Computed values

| formula | symmetry | system | theory | mean initial-state estimate of the P 2p3/2 binding energy [eV] | range of the initial-state estimates of P 2p3/2 over the sites [eV] |
|---|---|---|---|---|---|
| InGa2P3 | #9 | element: P | r2SCAN, initial state alone | 127.43 | 0.15 |